First-principles data

gaseous BMe2(acac)⁻, doublet, anion of: (acetylacetonato)dimethylborane by ωB97X-D3(BJ) => B Hirshfeld charge 0.12 e, Hirshfeld charge on each CH3 ligand -0.22 e, Hirshfeld charge on the 2,4-pentanedionato ligand -0.69 e, Hirshfeld spin density on B 0.02, minimum Hirshfeld spin population of an individual coordinated methyl group 0.00, highest Hirshfeld spin population on one methyl ligand 0.01